Simulation summary

crystal & space group & case & theory & remark & result \\
\hline
Pt₉Zr₂Mg & P4/mmm & +2% (110) biaxial strain & PET-MAD-S 1.6 (machine-learned potential) & - & energy relative to the unstrained cell 10.90 meV/atom; mean in-plane stress, positive in tension 5.401 GPa \\
MgVO3 & Cmcm & +0.8% biaxial strain in the (100) plane & MACE-MPA-0 (machine-learned potential) & - & energy relative to the unstrained cell 1.339 meV/atom; mean in-plane stress, positive in tension 1.818 GPa \\
PtTiS₂Se₂ & P3̄m1 & -2.25% (112̄0) biaxial strain & BEEF-vdW & - & energy relative to the unstrained cell 4.344 meV/atom; mean in-plane stress, positive in tension -1.270 GPa \\
Sn₃TiS₆Se₂ & C2 & -0.8% (100) biaxial strain & PET-OMat-S (machine-learned potential) & - & energy relative to the unstrained cell 0.593 meV/atom; mean in-plane stress, positive in tension -0.492 GPa \\
CuNiY & Pmma & (100)-plane biaxial strain: +2%, cell clamped out of plane & SevenNet-0 (machine-learned potential) & doubtful: it relaxed to a cell whose proportions differ from the given one's by over 8% & energy relative to the unstrained cell 6.176 meV/atom; mean in-plane stress, positive in tension 2.670 GPa \\
Mg₆Te₅Se & C2/m & [010] axis strained uniaxially by -3.6% & SevenNet-l3i5 (machine-learned potential) & - & energy relative to the unstrained cell 7.394 meV/atom; uniaxial stress, positive in tension -2.579 GPa \\
Zn₄Hg₂Cd₂SeS₇ & Pm & strained +1.5% in shear between [010] and [001] & Stillinger-Weber (force field) & - & energy relative to the unstrained cell 0.399 meV/atom; shear stress 0.366 GPa \\
KTlAu2I4 & I222 & -1.2% biaxial strain in the (010) plane & PET-MAD-S 1.6 (machine-learned potential) & - & energy relative to the unstrained cell 0.639 meV/atom; mean in-plane stress, positive in tension -0.220 GPa \\
TaHf₂Cu₆As₆ & P3̄1m & (112̄0)-plane biaxial strain: +3%, cell clamped out of plane & PET-OMAD-S (machine-learned potential) & - & energy relative to the unstrained cell 23.11 meV/atom; mean in-plane stress, positive in tension 6.977 GPa \\
GaAuCu₂Se₄ & I4̄2m & +1% (100) biaxial strain & PET-OMat-S (machine-learned potential) & - & energy relative to the unstrained cell 0.595 meV/atom; mean in-plane stress, positive in tension 0.389 GPa \\
Cr₃Ti₂Sc & P4/mmm & +1.2% (001) biaxial strain & SevenNet-l3i5 (machine-learned potential) & - & energy relative to the unstrained cell 2.352 meV/atom; mean in-plane stress, positive in tension 2.076 GPa \\
monoclinic copper germanium sulphide & Cc & -2% (100) biaxial strain & r2SCAN meta-GGA & doubtful: two programs disagree under PBEsol & energy relative to the unstrained cell 8.254 meV/atom \\
Mn₇Ir & Fm3̄m & [001] axis strained uniaxially by +0.5% & MACE-MPA-0 (machine-learned potential) & - & energy relative to the unstrained cell 0.119 meV/atom; uniaxial stress, positive in tension 0.652 GPa \\
MoW₅N₆ & P3m1 & (0001)-plane biaxial strain: +2%, cell clamped out of plane & MACE-MPA-0 (machine-learned potential) & - & energy relative to the unstrained cell 14.91 meV/atom; mean in-plane stress, positive in tension 9.436 GPa \\
Fe2TeSeS2 & Pm & +2% biaxial strain in the (100) plane & DFT (PBEsol) & - & energy relative to the unstrained cell 9.906 meV/atom; mean in-plane stress, positive in tension 5.141 GPa; density of states within about 0.2 eV of the Fermi level 0.261 states/eV per atom \\
BTe3O3F15 & P63/m & -3% biaxial strain in the (0001) plane & PET-OMAD-S+D3(BJ) (machine-learned potential) & - & energy relative to the unstrained cell 3.536 meV/atom; mean in-plane stress, positive in tension -1.440 GPa \\
magnesium thioindate (MgIn₂S₄) & P6₃mc & [11̄00] axis strained by +1%, remaining dimensions unchanged & rev-vdW-DF2 & - & energy relative to the unstrained cell 0.533 meV/atom; uniaxial stress, positive in tension 0.818 GPa \\
CdCu₂GeSe₂Te₂ & C2 & -2.4% (010) biaxial strain & GAM & - & energy relative to the unstrained cell 5.902 meV/atom; mean in-plane stress, positive in tension -1.344 GPa \\
HfBe₂ & P6/mmm & [112̄0] axis strained uniaxially by +1.5% & PET-MAD-S 1.6 (machine-learned potential) & - & energy relative to the unstrained cell 1.558 meV/atom; uniaxial stress, positive in tension 2.602 GPa \\
ZnLaGeI & R3̄m & +2.4% (0001) biaxial strain & rev-vdW-DF2 & - & energy relative to the unstrained cell 8.654 meV/atom; mean in-plane stress, positive in tension 2.096 GPa \\
Al2PAs & R3m & -2.4% biaxial strain in the (10-10) plane, other dimensions held & DFT (PBEsol) & - & energy relative to the unstrained cell 15.90 meV/atom; mean in-plane stress, positive in tension -5.055 GPa \\
monoclinic silver(I) carbonate & - & [001] axis strained uniaxially by +2% & r2SCAN meta-GGA & - & energy relative to the unstrained cell 0.469 meV/atom; uniaxial stress, positive in tension 0.707 GPa \\
Co₂Ag₂In₃Sb₃ & P3m1 & [11̄00] axis strained uniaxially by -3.6% & r2SCAN meta-GGA & doubtful & energy relative to the unstrained cell 5.090 meV/atom \\
hcp aluminium & - & strained +1.8% in shear between [0001] and [112̄0] & r2SCAN meta-GGA & doubtful: the k-mesh, or the interpolation on it, may be too coarse & energy relative to the unstrained cell 0.692 meV/atom; shear stress 0.577 GPa \\
B2 MoW & - & (001)-plane biaxial strain: +2%, cell clamped out of plane & SevenNet-0 (machine-learned potential) & - & energy relative to the unstrained cell 22.54 meV/atom; mean in-plane stress, positive in tension 10.87 GPa \\
ZnSnCl6 & R-3 & +1.5% biaxial strain in the (0001) plane & r2SCAN meta-GGA & - & energy relative to the unstrained cell 1.107 meV/atom; mean in-plane stress, positive in tension 0.697 GPa \\
zirconium triselenide (ZrSe₃) & P2₁/m & strained +0.75% in shear between [010] and [100] & r2SCAN+D3(BJ) & - & energy relative to the unstrained cell 0.113 meV/atom; shear stress 0.198 GPa \\
CSi5 & C222 & +1.5% biaxial strain in the (010) plane & GFN1-xTB (tight binding) & - & energy relative to the unstrained cell 4.048 meV/atom; mean in-plane stress, positive in tension 2.389 GPa \\
double perovskite TaLa₂NaO₆ & - & strained +1.5% in shear between [010] and [001] & r2SCAN meta-GGA & - & energy relative to the unstrained cell 0.647 meV/atom; shear stress 1.004 GPa \\
CdPb₅SeTe₅ & P3m1 & -1.6% (0001) biaxial strain & GFN1-xTB (tight binding) & - & energy relative to the unstrained cell 2.883 meV/atom; mean in-plane stress, positive in tension -1.010 GPa \\
L10 FeNi & P4/mmm & strained +2.25% in shear between [100] and [001] & EAM (force field) & - & energy relative to the unstrained cell 5.395 meV/atom; shear stress 7.429 GPa \\
FeLuGe₂ & Cmcm & (001)-plane biaxial strain: -4.5%, cell clamped out of plane & HSE06 hybrid DFT & - & energy relative to the unstrained cell 55.87 meV/atom; mean in-plane stress, positive in tension -13.16 GPa \\